Benchmark for NaH2PO4·H2O (Pna21)

Density. Calculations give 2.11 g/cm³ with r²SCAN. Measurements give 2.04 g/cm³ (given as specific gravity) and 2.07 g/cm³ (288 to 298 K).

Formation energy. Calculations give -1.682 eV/atom with r²SCAN. Measurements give -438.1 kcal/mol for NaH2PO4(H2O), or -1.727 eV/atom (formation enthalpy, 298 K).